[HSE06+BSE] CdLaLuSiO6 [R3], on the lattice of MgLaLuSiO6: 589 nm refractive index with excitonic contributions included = 2.112
[r²SCAN] NaCaLuH₆ [No. 174], -1% biaxial strain in the (0001) plane: strain perpendicular to the (0001) plane = 0.329 %
[r²SCAN] CaLuTeSe [R3m]: crystallographic density D_x = 6.610 g/cm3, mean distance to the closest neighbouring atom = 2.913 Å, unit-cell parameter a = 4.181 Å, c lattice constant = 20.99 Å, average distance from the Lu site to its 6 nearest neighbors = 2.936 Å
[HSE] Al3BN3P [P3m1]: calculated band gap E_g = 2.40 eV
[DFT-LDA] CaMgPtGaO₆ [No. 146]: average volume per atom = 10.6 Å^3/atom
[HSE] ZrTi₃N₂ [No. 74], at 8 GPa (remark: without LO-TO splitting): highest optical phonon frequency at Γ = 679 cm^-1
[r²SCAN] cubic BaFeO₃, at 3 GPa: lowest optical phonon frequency at Γ (imaginary shown as negative) = 125.3 cm^-1
[HSE12s] Cd₃Zn₂Se₃STe [No. 8]: calculated direct gap E_g,dir = 1.387 eV